DFT results

- amorphous SiO2 with 4.1 OH/nm², band of the symmetric Si-C stretch of CH3 bonded to Si (mixed with the motion of the slab's own bonds; one mode per cell) at the reacting site after the step O-H* + SiMe3(OEt) → O-SiMe2(OEt)* + CH4, simulation cell of 1.5 nm²: rev-vdW-DF2 (remark: not checked against measurements; one small patch, and a learned potential made the glass; the product may have lower forms; less sure, as it couples to atoms that were held) infrared intensity per cell for polarization perpendicular to the surface 0.0 km/mol